DFT results

PBEsol gives orthorhombic Bi<sub>2</sub>SeS<sub>2</sub> in #62 a hole mass (harmonic mean over directions) of 1.190 m_e, a shear modulus (Hill average) of 13.78 GPa, a Young's modulus (Hill average) of 36.86 GPa, a highest zone-centre vibration of the computed cell of 268.8 cm⁻¹, a Poisson's ratio (Hill average) of 0.338 and a longitudinal speed of sound in a polycrystal of 2.760 km/s. rSCAN predicts that a sheet of rhombohedral InGaSSe in #160 (number of layers: 2) (remark: doubtful) has a hole mass (harmonic mean over directions) of 3.517 m_e. PBE gives InGaAl4N6 in Pm (remark: doubtful) a hole mass (harmonic mean over directions) of 0.713 m_e. PBE+D3(BJ) predicts that orthorhombic WMoS<sub>3</sub>Te in #31 has a hole mass (harmonic mean over directions) of 0.857 m_e. PBEsol+D3(BJ) gives monoclinic SnSiS<sub>2</sub>Se<sub>2</sub> in #5 a hole mass (harmonic mean over directions) of 0.626 m_e. PBEsol gives cubic Mg<sub>4</sub>SnSiO<sub>8</sub> in #216 (remark: doubtful) a hole mass (harmonic mean over directions) of 3.393 m_e. r²SCAN predicts that AlInPAs in I212121 has a hole mass (harmonic mean over directions) of 0.410 m_e. mBJ predicts that tetragonal Pb<sub>4</sub>Zr<sub>2</sub>TiSnO<sub>12</sub> in #107 has a hole mass (harmonic mean over directions) of 0.746 m_e. LDA gives a sheet of β-PbO in Pbcm (2 layers) a hole mass (harmonic mean over directions) of 1.838 m_e. SCAN predicts that MgCdGe2As4 in I-4 has a hole mass (harmonic mean over directions) of 0.114 m_e. rev-vdW-DF2 gives rhombohedral GeBi<sub>2</sub>Se<sub>2</sub>Te<sub>2</sub> in #160 a hole mass (harmonic mean over directions) of 0.878 m_e. PBE gives cubic Pb<sub>2</sub>TiSnO<sub>6</sub> in #225 (remark: doubtful) a hole mass (harmonic mean over directions) of 0.822 m_e. PBEsol predicts that orthorhombic Cd<sub>3</sub>ZnS<sub>2</sub>Se<sub>2</sub> in #25 has a hole mass (harmonic mean over directions) of 0.215 m_e. r2SCAN+rVV10 gives a sheet of rhombohedral BiSbSTe<sub>2</sub> in #160 (1 monolayer) a hole mass (harmonic mean over directions) of 0.292 m_e. rev-vdW-DF2 predicts that W2Mo2SeSTe6 in Pm has a hole mass (harmonic mean over directions) of 2.636 m_e and an energy of mixing from WMoSeTe3 and WMoSTe3 in the Pm structure of -2.122 meV/atom. PBEsol gives rhombohedral Pb<sub>5</sub>SeTe<sub>4</sub> in #166 (remark: doubtful) a hole mass (harmonic mean over directions) of 0.106 m_e. GLLB-SC gives a sheet of CdI2-type hafnium(IV) sulfide (number of layers: 2) a hole mass (harmonic mean over directions) of 0.311 m_e. Experiment gives Bi2Te3 (R-3m) a hole mass of 0.2 m_e (300 K). LDA gives rhombohedral dibismuth tritelluride in #166 (remark: doubtful: the gap is so narrow that the bands may be inverted) a hole mass (harmonic mean over directions) of 0.056 m_e. PBEsol gives rhombohedral Mg<sub>3</sub>CdSnSiO<sub>8</sub> in #160 (remark: doubtful) a hole mass (harmonic mean over directions) of 1.706 m_e. GFN1-xTB (tight binding) gives monoclinic Mo<sub>3</sub>Se<sub>5</sub>S in #8 (remark: doubtful: it relaxed to a cell whose proportions differ from the given one's by over 8%) a hole mass (harmonic mean over directions) of 1.270 m_e, a shear modulus (Hill average) of 22.76 GPa, a Young's modulus (Hill average) of 58.61 GPa, a highest zone-centre vibration of the computed cell of 331.6 cm⁻¹ and an energy of mixing from MoSe2 and MoS2 in the R3m structure of -10.90 meV/atom. r2SCAN+D3(BJ) predicts that a sheet of β-gallium monoselenide in #194 (1 monolayer) has a hole mass (harmonic mean over directions) of 3.041 m_e. SCAN predicts that rhombohedral NaLiTaNbO<sub>6</sub> in #146 has a hole mass (harmonic mean over directions) of 2.803 m_e. PBE+D4 predicts that monoclinic Cd<sub>3</sub>ZnSeSTe<sub>2</sub> in #8 has a hole mass (harmonic mean over directions) of 0.166 m_e and an energy of mixing from Cd3ZnSe2Te2 and Cd3ZnS2Te2 in the Cmm2 structure of 0.251 meV/atom. PBE gives rhombohedral Be<sub>3</sub>ZnSTe<sub>3</sub> in #160 a hole mass (harmonic mean over directions) of 0.312 m_e, a shear modulus (Hill average) of 37.49 GPa, a Young's modulus (Hill average) of 92.72 GPa, an elastic constant C11 of 113.4 GPa, an elastic constant C12 of 32.55 GPa and an elastic constant C13 of 28.86 GPa. PBEsol predicts that rhombohedral Al<sub>2</sub>InGaO<sub>6</sub> in #146 (remark: doubtful) has a hole mass (harmonic mean over directions) of 1.665 m_e. PBE+D3(BJ) gives monoclinic HfTiCl<sub>8</sub> in #3 (remark: doubtful) a hole mass (harmonic mean over directions) of 2.050 m_e. PBE predicts that Zn2HfGeO6 in R3 has a hole mass (harmonic mean over directions) of 3.490 m_e. PBE gives 2H-tungsten(IV) telluride in #194 a hole mass (harmonic mean over directions) of 0.475 m_e. PBE predicts that orthorhombic GeSn<sub>2</sub>SiO<sub>8</sub> in #44 has a hole mass (harmonic mean over directions) of 1.448 m_e and a highest zone-centre vibration of the computed cell of 796.4 cm⁻¹. PBEsol gives tetragonal BaSrZr<sub>2</sub>O<sub>6</sub> in #121 (remark: doubtful) a hole mass (harmonic mean over directions) of 2.418 m_e. r²SCAN gives orthorhombic SnSiO<sub>4</sub> in #69 (remark: doubtful) a hole mass (harmonic mean over directions) of 1.604 m_e. PBEsol gives trigonal Cs<sub>2</sub>CdHgBr<sub>6</sub> in #164 (remark: doubtful) a hole mass (harmonic mean over directions) of 0.918 m_e.